Ba₂FeNbO₆ (P4/mmm, #123), without spin polarization; DFT-PBEsol (remark: doubtful); density of electronic states g(E) within roughly 0.4 eV on either side of the Fermi level: 0.554 states/eV per atom
BaLa₂Zr (P6̄m2, #187); TPSS; density of electronic states g(E) within roughly 0.2 eV on either side of the Fermi level: 1.446 states/eV per atom
ordered Na₀.₅Li₀.₅Ta₀.₅Nb₀.₅O₃ (C2, #5); DFT-PBE; directionally averaged hole effective mass (harmonic mean): 2.063 m₀
La₆PdNi₁₂Ag₄ (Im3̄m, #229); DFT-PBE; lattice parameter along the a axis: 9.389 angstrom
V₂MnCoAs₂ (R3m, #160), -3% (112̄0) biaxial strain; HSEsol; computed lowest direct bandgap: 1.001 eV
Zn₆S₅Se (P4̄m2, #115), uniaxial strain ε = +1.5% along [110]; DFT-r2SCAN (remark: doubtful: it includes the strain energy of another functional's geometry); E_strained − E_unstrained: 0.160 meV per atom
rhombohedral KNbO₃ (R3m, #160); DFT-PBEsol; direction-averaged optical dielectric constant: 5.575; zero-frequency electronic refractive index (directional average): 2.361; n_e − n_o: -0.087; vs observed: KNbO3 (Amm2): electronic permittivity = 4.69, refractive index = 2.3; KNbO3 (orthorhombic, Amm2): size of the birefringence = 0.1323 (single crystal, at 1064 nm)
MgNb₂O₆ (P4̄2₁m, #113); DFT-PBE; lattice parameter along the a axis: 4.759 angstrom; c lattice constant: 9.375 angstrom; mass density: 4.788 g/cc; mean nearest-neighbor separation: 1.935 angstrom; vs observed: MgNb2O6 (columbite, Pbcn): density = 5.04 g/cm³
MgZn2O3 (Imm2), -2% uniaxial strain along [010]; DFT-PBE (remark: doubtful); directionally averaged hole effective mass (harmonic mean): 0.678 m₀
Cs2Ge2Br3I3 (Cm), -1.2% biaxial strain in the (001) plane; DFT-PBEsol; longest I–neighbour distance in the first coordination sphere: 2.852 angstrom; out-of-plane strain ε_⊥ for the (001) orientation: 0.368 %
WMo3S8 (Pmm2), +1% biaxial strain in the (010) plane; GFN1-xTB (tight binding) (remark: doubtful: it relaxed to a cell whose proportions differ from the given one's by over 8%); average electron effective mass: 0.80 m₀
hcp Co; DFT-PBEsol (remark: without LO-TO splitting); ω_max(Γ): 269 cm^-1
CuAu-ordered GaSb₀.₅As₀.₅ (P4̄m2, #115), -1.6% (100) biaxial strain; optB88-vdW; atomic volume: 26.7 Å³/atom
La₄BiSb (Fmm2, #42); AM05; density of electronic states g(E) within roughly 0.4 eV on either side of the Fermi level: 1.184 states/eV per atom
ZrWC₂ (P6̄m2, #187), +2% (0001) biaxial strain; revPBE; atomic volume: 12.3 Å³/atom
ordered HgS₀.₅Se₀.₅ (P4̄m2, #115); DFT-PBE; lowest q = 0 optical phonon frequency ν_opt (minus sign if imaginary): 20.87 cm^-1
SnMgO₂, 2D sheet; HSEsol (remark: doubtful); valence band maximum below the vacuum level: 4.42 eV
Se (Pm3̄m, #221), external pressure of 1 GPa; DFT (LDA); computed bandgap energy: 0.00 eV; vs observed: Se (gray, helical chains, P3121) at ambient pressure: band gap = 1.84 eV
ordered GeS₀.₂₅Se₁.₇₅ (C2, #5), +0.5% (010) biaxial strain; PBE+D3(BJ) (remark: doubtful: it relaxed to a cell whose proportions differ from the given one's by over 8%); E_strained − E_unstrained: 0.241 meV per atom; mean in-plane stress σ_∥ (positive = tensile): 0.296 GPa
La2CrAlO6 (R-3); PET-OMat-S (machine-learned potential); lowest q = 0 optical phonon frequency ν_opt (minus sign if imaginary): 73.49 cm^-1
ordered Cd₀.₄Hg₀.₆Se₀.₆Te₀.₄ (R3m, #160); DFT-PBEsol; mass density: 7.074 g/cc; mean nearest-neighbor separation: 2.694 angstrom; lattice parameter along the a axis: 4.442 angstrom; c lattice constant: 54.33 angstrom; average of the 4 shortest interatomic distances from the Hg site: 2.719 angstrom
TaPtTe4 (P2/m); PBE+D3(BJ); atomic volume: 26.0 Å³/atom
CsRbLi4Cl6 (C2/m), +0.5% biaxial strain in the (001) plane; DFT-PBE; longest Rb–neighbour distance in the first coordination sphere: 4.458 angstrom; out-of-plane strain ε_⊥ for the (001) orientation: -0.224 %
Cs₂TeBr₃I₃ (R3m, #160); HSE06@PBE; computed bandgap energy: 2.16 eV